First-principles data

r²SCAN run on L12 Pd₃Lu finished: density of states within about 0.2 eV of the Fermi level = 0.537 states/eV per atom, mean Fermi velocity = 4.432 10⁵ m/s